Computed values

Calculations on a (100)-oriented surface of EuGa2Al2 [I4/mmm] (8.4 Å thick film) with r2SCAN yield a work function of 3.87 eV. With r2SCAN, we obtain for O-site N (6-fold site) in 6H-perovskite Ba3LaRu2O9 (site fraction 1/18) a net spin moment of the cell of 7.004 μB and a largest spin moment on one atom of 1.536 μB. Calculations on Au-site Ag in Y3AuZn2 [P-3m1] (site fraction 1/6) with PET-OMat-S (machine-learned potential) yield a substitution energy of 1.11 eV. With PBEsol, we obtain for Mn-site Zn in CrMnAs [P4/nmm] (site fraction 1/8) a lattice constant a of 3.635 Å, a lattice constant c of 6.035 Å, a mean distance from the doped site to its 9 nearest neighbours of 2.617 Å and a change in volume per atom of 2.124 %.